Simulation summary

HfZrO4 [Pc], Sc on Hf's site next to Sc on Hf's site, polar orthorhombic phase, Hf and Zr in alternate (001) planes, charge -1, spin 1/2, about C1 symmetry, nucleus: O with 1 Hf at 2.02 Å, 1 Zr at 2.12 Å and 1 Sc at 2.16 Å, 2.68 Å from the atom with the most spin | DD-PBE0 on HSE06 geometries (remark: this charge is never the stable one) | ¹⁷O isotropic hyperfine coupling constant -6.15 MHz | anisotropic ¹⁷O hyperfine coupling constant b (A∥ = a + 2b) -7.62 MHz | Voronoi atomic spin population ρ 0.043 electrons
monoclinic zirconium(IV) oxide [P2₁/c, monoclinic], niobium–fluorine defect pair (Nb(Zr)–Fᵢ), charge -1, spin 1/2, about C1 symmetry, nucleus: O with 3 Zr at 2.16 to 2.24 Å and 1 Nb at 2.24 Å, 2.24 Å from the atom with the most spin | PBEsol on HSE06 geometries | ¹⁷O isotropic hyperfine coupling constant -2.09 MHz | anisotropic ¹⁷O hyperfine coupling constant b (A∥ = a + 2b) -3.18 MHz | ¹⁷O quadrupole coupling constant 0.42 MHz | Voronoi atomic spin population ρ 0.027 electrons